First-principles data

Q: What does LAK on r2SCAN geometries give for an H atom (neighbours In at 1.86 Å (which has 4 O), Zn at 1.90 Å (3 O), In at 2.17 Å (5 O); nearest O at 2.74 and 2.80 Å) at an O vacancy holding one H (charge +1; as H on metal; the missing O was bonded to 2 In and 1 Zn; nearest metals Zn at 1.9 Å, In at 1.9 Å, In at 2.1 Å, Zn at 3.4 Å and Zn at 3.5 Å) in amorphous ternary oxide containing indium and zinc in a mole ratio of 1 to 1 (remark: such values missed their lab check, which had only other elements; a learned potential made the glass)?
A: The C_Q (e²qQ/h) of ²H is 0.050 MHz and the electric-field-gradient (EFG) asymmetry η is 0.63.

Q: What does r2SCAN+rVV10 give for an antipolar Pbca ZrO2 (210) slab in vacuum (7 cation layers) (orientation given in the axes of a 10.1 × 5.3 × 5.1 Å cell, both faces clean) (remark: not checked against measurements)?
A: The ⟨q_Bader⟩ of cations in cation layer 7 (numbered from the higher-E_vac side) is 2.59 e.

Task: estimate the ωB97M-V/C-PCM//B3LYP-D4 result for the aqueous oxidation of the Si-Si bond of SiH(OH)-SiH2 in the ring SiH(OH)(SiH2)4 (a cluster model of amorphous silicon) by peracetic acid (3 further explicit waters, etchant at 1 mol/L, multistep oxidation) (remark: this method missed its lab check).
Answer: free energy of the pre-reaction complex with respect to the isolated reactants at 25 °C 16.6 kJ mol⁻¹, ΔG‡(TS1) vs. separated reactants (Si–O formation, 25 °C) 78.3 kJ mol⁻¹, ΔGIM relative to the sum of the isolated reactants (adduct intermediate, T = 25 °C) 67.2 kJ mol⁻¹, TS2 free energy at 25 °C referenced to infinitely separated reactants (Si-O bond making, Si-Si and O-O bond breaking) 83.0 kJ mol⁻¹ and Gibbs free energy of the product complex relative to the separated reactants at 25 °C -504.3 kJ mol⁻¹

Task: estimate the r2SCAN+rVV10 on rev-vdW-DF2 geometries result for an ordered monolayer of the aminosilane C14H16F17NSi (O-H* + R-SiMe2(NMe2) → O-SiMe2R* + HNMe2, R = 1H,1H,2H,2H-perfluorodecyl) on hydroxylated α-cristobalite SiO2(101) with 4.9 OH/nm² as single silanols (2.45 molecules/nm², 2 per cell) (remark: this kind of calculation missed its lab check; such changes were mostly too negative).
Answer: ΔΦ (vacuum level shift, no band bending) -0.06 eV

Task: estimate the PBE0-D3(BJ) result for gaseous SiMe3(Me-amd) (Me-amd: N,N'-dimethylacetamidinato).
Answer: smallest Si-C interatomic distance, central atom to ligand 1.868 Å, longest Si–C distance from central atom to ligand 1.880 Å, smallest Si-N interatomic distance, central atom to ligand 1.779 Å, longest Si–N distance from central atom to ligand 2.770 Å, q_IAO of the central Si 1.28 e and q_Bader(Si), central atom 2.92 e

Q: What does DFT-LDA give for zinc blende AlN with La on 25% of the cation sites (stress-free, one quasi-random Al36La12N48 cell) (remark: not checked against measurements)?
A: The energy difference from the wurtzite phase, E − E_wurtzite is -81.0 meV per formula unit.

Q: What does B2GP-PLYP-D3(BJ)//ωB97X-D3(BJ) give for gaseous NiI (name: nickel monoiodide) (remark: not checked against measurements; the double hybrid and the other functionals disagree; includes a large, rough spin-orbit shift; an electronic state is unsure)?
A: The vertical ionization energy is 9.28 eV.

Q: What does scalar-relativistic r2SCAN give for an isolated pair of neutral Hg and Bi atoms (lowest electronic state found, positive if the Bi end is positive)?
A: The μ at 0.45 Å separation is 0.59 D, the μ at 0.5 Å separation is 1.64 D, the μ at 0.6 Å separation is 1.40 D, the μ at 0.7 Å separation is 1.45 D, the μ at 0.8 Å separation is -0.91 D and the μ at 0.9 Å separation is -3.25 D.